| Formula | Case | Theory | Remark | Result |
|---|---|---|---|---|
| F interstitial in amorphous In-Ga-O (In:Ga = 1:2) | fluoride site in the -1 state, F bound to 2 Ga (1.87, 2.00 Å), EF at the CB edge, ref. ½F2 | DD-PBE0 | a learned potential made the glass; not checked against measurements; one site in one model | energy required to form the defect in charge state -1 -3.07 eV |
| single F-for-O substitution in an amorphous oxide with cation composition In:Ga:Zn = 1:4:1 | O site, pre-defect bonds to Ga of 1.80/1.81/2.03 Å, EF = EC, vs. ½F2 and ½O2 | HSE06 (relaxed in HSE06) | a learned potential made the glass; not checked against measurements; one site in one model | energy required to form the defect in charge state +1 -0.40 eV |
| Co(CO)(NO) adsorbed on CoSi(100) exposing both Co and Si atoms | - | rev-vdW-DF2 | this method missed its lab check | formation energy w.r.t. Co(s) + CH4(g) + H2O(g) + NH3(g) + H2(g) 2.80 eV |
| N_O in amorphous In-Zn oxide (In:Zn = 1:3) | O site with original O–Zn bond lengths of 1.92, 1.96, 1.99 and 2.02 Å, EF at the CBM, referenced to ½N2 and ½O2 | HISS | a learned potential made the glass; not checked against measurements, and a related check on crystals missed; one site in one model | energy required to form the defect in charge state +1 5.45 eV; energy required to form the defect in charge state -1 4.31 eV |
| (N2)_i in amorphous In–Ga–Zn–O (In:Ga:Zn = 3:1:2) | at a void-edge site hosting molecular N2 at q = 0, one N coordinated to Zn at 2.48 Å, the other not metal-coordinated, EF = EC, N2 gas reference | HSE06 (relaxed in HSE06) | a learned potential made the glass; not checked against measurements; without dispersion; one site in one model; includes a lasting rearrangement of the glass | energy required to form the defect in charge state 0 2.05 eV |
| CH3CH2CH2CH2 adsorbate on W(110) | - | rev-vdW-DF2 | this method missed its lab check | formation energy (reference species: CH4(g), H2(g)) 1.40 eV |
| N_O in amorphous In-Zn oxide (In:Zn = 1:5) | on a fourfold O site with Zn (1.98, 2.01 Å) and In (2.16, 2.23 Å) neighbors in the pristine host, Fermi energy at the conduction band edge, with respect to ½N2 and ½O2 | r2SCAN | a learned potential made the glass; not checked against measurements, and a related check on crystals missed; one site in one model | energy required to form the defect in charge state +1 5.35 eV; energy required to form the defect in charge state -1 4.22 eV |
| CH3C(CH)CH2 adsorbate on Ru(10-15) | - | RPBE//rev-vdW-DF2 | the same calculation in rev-vdW-DF2 missed its lab check | formation energy (reference species: CH4(g), H2(g)) 3.75 eV |
| interstitial H near the interface of Al2O3 on As-terminated In0.5Ga0.5As(001) | 1.2 Å into the In0.5Ga0.5As from interface 2, the lower As-terminated (001) face of In0.5Ga0.5As against Al2O3, bonded to 1 As at charge +1, bonded to 1 As at charge -1, Fermi level at the VBM of In0.5Ga0.5As, against H2 molecules | HSE06 | one site in one model; includes a wider rearrangement of the stack; not checked against measurements | formation energy of the -1 charge state 0.60 eV |
| adsorbed CHNH2 on the silicon-terminated (210) surface of TiSi (indexed with b < c < a) | - | RPBE//rev-vdW-DF2 | the same calculation in rev-vdW-DF2 missed its lab check | formation energy relative to CH4(g), NH3(g) and H2(g) 1.49 eV |
| CH3C(N)CO adsorbate on Cu(111) | - | r2SCAN+rVV10//rev-vdW-DF2 | the same calculation in rev-vdW-DF2 missed its lab check | ΔE_form (ref. CH4(g), NH3(g), H2O(g), H2(g)) 5.36 eV |
| oxygen vacancy (V_O) in the vicinity of the Si4O5N2/Si(001) interface | 2.7 Å into the a-Si4O5N2 layer from interface 2, bonded to 2 Si, EF at EV(Si), reference: O2 molecules | HISS | one site in one model; a lower state of another sort isn't counted; not checked against measurements | formation energy of the +2 charge state 6.83 eV |
| interstitial H near the interface of SiO2 on the polar faces of GaN | 0.1 Å into the amorphous SiO2 from interface 2, the N face, (000-1), of GaN against SiO2, bonded to 1 N at charge +1, bonded to 1 Si at charge -1, Fermi level at the VBM of GaN, against H2 molecules | r2SCAN | one site in one model; not checked against measurements | formation energy of the +1 charge state -2.02 eV; formation energy of the -1 charge state 3.51 eV |
| CH3NC adsorbate on Ni(111) | - | optB88-vdW//rev-vdW-DF2 | the same calculation in rev-vdW-DF2 missed its lab check | formation energy relative to CH4(g), NH3(g) and H2(g) 2.14 eV |
| AlHF adsorbed on CoAl(110) exposing both Al and Co atoms | - | r2SCAN+rVV10//rev-vdW-DF2 | the same calculation in rev-vdW-DF2 missed its lab check; the slab's lower magnetic state isn't used | formation energy relative to Al(s) and HF(g) -3.65 eV |
| Rh(CH3C(CH2)CH3)F5* on Al–Rh-terminated RhAl(110) | - | optB88-vdW//rev-vdW-DF2 | the same calculation in rev-vdW-DF2 missed its lab check; some starts fell apart, so it may be short-lived | E_form using solid Rh and CH4, HF and H2 gases as references 1.95 eV |
| NH adsorbed on θ-CuAl2(001) with Al termination | - | RPBE//rev-vdW-DF2 | the same calculation in rev-vdW-DF2 missed its lab check | formation energy (reference species: NH3(g), H2(g)) -0.96 eV |
| O interstitial in amorphous In-Zn-O (In:Zn = 1:1) | where, in charge state 0, a peroxide bond joins an O lying 2.12 Å from Zn and 2.19 Å from In to an O lying 2.25, 2.34 and 2.55 Å from three In atoms, EF at the conduction band bottom, referenced to half the energy of O2 | HISS | a learned potential made the glass; not checked against measurements, and a related check on crystals missed; a single hole may be bound too weakly; one site in one model; includes a lasting rearrangement of the glass | energy required to form the defect in charge state -1 0.46 eV |
| CF3C(O)CC(CF3)O adsorbate on Rh(111) | - | RPBE//rev-vdW-DF2 | the same calculation in rev-vdW-DF2 missed its lab check | ΔE_form (ref. H2O(g), CH4(g), HF(g), H2(g)) 12.09 eV |
| Ti(cyclo[CCHCHCHCH])Cl3 adsorbed on Si/Ti-terminated Ti5Si3(0001) | - | optB88-vdW//rev-vdW-DF2 | the same calculation in rev-vdW-DF2 missed its lab check; a bond is so stretched that an adsorbate may be little more than its pieces; its magnetic state may differ from rev-vdW-DF2's; the program warned about an electronic state | E_form using solid Ti and CH4, HCl and H2 gases as references -2.44 eV |
| adsorbed CH3C(CH3)NCHC on Si-terminated NiSi2(111) | - | rev-vdW-DF2 | this method missed its lab check | formation energy relative to CH4(g), NH3(g) and H2(g) 5.76 eV |
| CH3CH2CH2* on Si-terminated IrSi(011) (setting with b < a < c) | - | rev-vdW-DF2 | this method missed its lab check | formation energy (reference species: CH4(g), H2(g)) 0.92 eV |
| interstitial F in amorphous InGaZnO4 of low density (5.53 g/cm³) | at a site where it rests at charge -1 as a fluoride ion, with F bonded to Zn at 1.95 Å, Zn at 2.08 Å, Fermi level at the conduction band minimum, against ½F2 | DD-PBE0 | a learned potential made the glass; not checked against measurements; one site in one model | energy required to form the defect in charge state -1 -3.63 eV |
| O interstitial in amorphous In-Ga-Zn-O (In:Ga:Zn = 2:1:1) | at a site where it rests at charge 0 as a peroxide ion, with O bonded to In at 2.25 Å, In at 2.27 Å, In at 2.28 Å, and O bonded to In at 2.15 Å, In at 2.59 Å, Fermi level at the conduction band minimum, against ½O2 | DD-PBE0 | a learned potential made the glass; not checked against measurements, and a related check on crystals missed; one site in one model | energy required to form the defect in charge state 0 1.14 eV; energy required to form the defect in charge state -2 -2.11 eV |